{"compound": "RhIn3", "space_group": "P42/mnm", "system": "+2.25% biaxial strain in the (110) plane", "method": "PET-OMat-S (machine-learned potential)", "energy difference ΔE with respect to the unstrained lattice [meV per atom]": 8.283, "mean biaxial stress (tension positive) [GPa]": 2.484}
{"compound": "monoclinic Si5C", "space_group": "P2/m", "system": "-2.25% biaxial strain in the (001) plane, other dimensions held", "method": "Tersoff (force field)", "energy difference ΔE with respect to the unstrained lattice [meV per atom]": 16.51, "mean biaxial stress (tension positive) [GPa]": -7.605}
{"compound": "monoclinic Ni3Ir8", "space_group": "C2/m", "system": "-0.75% uniaxial strain along [001]", "method": "PET-OMat-S (machine-learned potential)", "energy difference ΔE with respect to the unstrained lattice [meV per atom]": 0.703, "uniaxial stress (tension positive) [GPa]": -2.228}
{"compound": "trigonal barium disilicide", "space_group": "P-3m1", "system": "-1.6% uniaxial strain along [11-20]", "method": "SevenNet-l3i5 (machine-learned potential)", "energy difference ΔE with respect to the unstrained lattice [meV per atom]": 0.869, "uniaxial stress (tension positive) [GPa]": -0.683}
{"compound": "tetragonal TiSn2O4", "space_group": "P4_2/mbc", "system": "+1.5% uniaxial strain along [110]", "method": "PET-OMAD-S (machine-learned potential)", "energy difference ΔE with respect to the unstrained lattice [meV per atom]": 1.095, "uniaxial stress (tension positive) [GPa]": 1.522}
{"compound": "CdHgS2", "space_group": "R3m", "system": "+1.5% biaxial strain in the (10-10) plane", "method": "DFT-PBEsol", "energy difference ΔE with respect to the unstrained lattice [meV per atom]": 2.722, "mean biaxial stress (tension positive) [GPa]": 1.159}
{"compound": "triclinic GaInB2As4", "space_group": "P1", "system": "-0.75% biaxial strain in the (001) plane", "method": "DFT-PBEsol", "energy difference ΔE with respect to the unstrained lattice [meV per atom]": 1.062, "mean biaxial stress (tension positive) [GPa]": -1.167}
{"compound": "monoclinic Pt3Co7Fe2", "space_group": "Cm", "system": "-2% biaxial strain in the (001) plane", "method": "PET-OMat-S (machine-learned potential)", "energy difference ΔE with respect to the unstrained lattice [meV per atom]": 8.544, "mean biaxial stress (tension positive) [GPa]": -5.897}
{"compound": "chalcopyrite copper aluminum disulfide", "system": "+1% biaxial strain in the (001) plane", "method": "PET-MAD-S 1.6 (machine-learned potential)", "energy difference ΔE with respect to the unstrained lattice [meV per atom]": 0.991, "mean biaxial stress (tension positive) [GPa]": 0.873}
{"compound": "triclinic As2S3 (arsenic trisulfide)", "space_group": "P-1", "system": "+1% uniaxial strain along [010]", "method": "PET-MAD-S 1.6+D3(BJ) (machine-learned potential)", "energy difference ΔE with respect to the unstrained lattice [meV per atom]": 0.204, "uniaxial stress (tension positive) [GPa]": 0.201}
{"compound": "vacancy-ordered double perovskite cesium hexachloroplatinate", "system": "+1.6% uniaxial strain along [110]", "method": "WC", "energy difference ΔE with respect to the unstrained lattice [meV per atom]": 0.464, "uniaxial stress (tension positive) [GPa]": 0.309}
{"compound": "hexagonal Sn2InAu9", "space_group": "P-6m2", "system": "+1.5% biaxial strain in the (0001) plane", "method": "DFT (r2SCAN)", "remark": "doubtful", "energy difference ΔE with respect to the unstrained lattice [meV per atom]": 1.287}
{"compound": "hexagonal lanthanum oxide", "system": "+2% biaxial strain in the (11-20) plane", "method": "DFT-PBEsol", "energy difference ΔE with respect to the unstrained lattice [meV per atom]": 5.621, "mean biaxial stress (tension positive) [GPa]": 2.965}
{"compound": "tetragonal Cu2SrO2", "space_group": "I4_1/amd", "system": "+1% biaxial strain in the (100) plane", "method": "MACE-MPA-0 (machine-learned potential)", "energy difference ΔE with respect to the unstrained lattice [meV per atom]": 1.408, "mean biaxial stress (tension positive) [GPa]": 1.459}
{"compound": "orthorhombic CuAgPdO4", "space_group": "Imma", "system": "-0.5% biaxial strain in the (001) plane", "method": "MACE-MPA-0 (machine-learned potential)", "energy difference ΔE with respect to the unstrained lattice [meV per atom]": 0.187, "mean biaxial stress (tension positive) [GPa]": -0.484}
{"compound": "rhombohedral SnPb4S5", "space_group": "R-3m", "system": "+6.75% shear strain between [11-20] and [1-100]", "method": "DFT-PBEsol", "energy difference ΔE with respect to the unstrained lattice [meV per atom]": 12.70, "τ_shear [GPa]": 2.371}
{"compound": "monoclinic Cd2Pb4Te5Se", "space_group": "C2/m", "system": "-1% biaxial strain in the (001) plane", "method": "DFT-PBEsol", "energy difference ΔE with respect to the unstrained lattice [meV per atom]": 1.169, "mean biaxial stress (tension positive) [GPa]": -0.614}
{"compound": "tetragonal Al8W", "space_group": "I4/mmm", "system": "+2% biaxial strain in the (001) plane", "method": "EAM (force field)", "remark": "doubtful: it relaxed to a cell whose proportions differ from the given one's by over 8%", "energy difference ΔE with respect to the unstrained lattice [meV per atom]": 3.398, "mean biaxial stress (tension positive) [GPa]": 1.494}
{"compound": "tetragonal AlPd7", "space_group": "I4/mmm", "system": "-0.8% biaxial strain in the (001) plane", "method": "DFT (r2SCAN)", "remark": "doubtful", "energy difference ΔE with respect to the unstrained lattice [meV per atom]": 0.741}
{"compound": "monoclinic C18H8N4O2", "space_group": "C2/m", "system": "-2% uniaxial strain along [100]", "method": "r2SCAN+D3(BJ)", "energy difference ΔE with respect to the unstrained lattice [meV per atom]": 0.142, "uniaxial stress (tension positive) [GPa]": -0.220}
{"compound": "rhombohedral GaNb4C2", "space_group": "R-3m", "system": "+2% uniaxial strain along [11-20]", "method": "PET-MAD-S 1.6 (machine-learned potential)", "energy difference ΔE with respect to the unstrained lattice [meV per atom]": 4.100, "uniaxial stress (tension positive) [GPa]": 4.700}
{"compound": "monoclinic Ta2Se3", "space_group": "P2_1/m", "system": "+1.5% biaxial strain in the (100) plane", "method": "PET-OMAD-S (machine-learned potential)", "energy difference ΔE with respect to the unstrained lattice [meV per atom]": 4.280, "mean biaxial stress (tension positive) [GPa]": 2.239}
{"compound": "TaAs2", "space_group": "C2/m", "system": "+2% biaxial strain in the (001) plane", "method": "DFT-PBEsol", "energy difference ΔE with respect to the unstrained lattice [meV per atom]": 13.15, "mean biaxial stress (tension positive) [GPa]": 5.758}
{"compound": "Ge3Sn8C", "space_group": "P3m1", "system": "+3% biaxial strain in the (0001) plane, other dimensions held", "method": "PET-OMat-S (machine-learned potential)", "energy difference ΔE with respect to the unstrained lattice [meV per atom]": 15.16, "mean biaxial stress (tension positive) [GPa]": 2.530}